Compound; Method; Remark; Energy per unit area to separate the interface into unrelaxed slabs [J m-2]; Interface distance d [angstrom]; Contact work function [eV]; Vacuum level shift on adding the 2D layer [eV]
Cu(111)/single-layer SnSe₂ contact; r2SCAN+rVV10; -; 1.812; 2.06; 4.960; 0.051
NbS₂/single-layer antimonene contact; r2SCAN+rVV10; -; 0.371; 3.035; 6.252; -1.336
Ru(0001)/single-layer GaSe contact; r2SCAN+rVV10; -; 1.176; 2.351; 5.069; -0.818
W(100)/single-layer phosphorene contact; r2SCAN+rVV10; the sheet didn't stay whole; 7.048; 1.565; 4.200; 0.257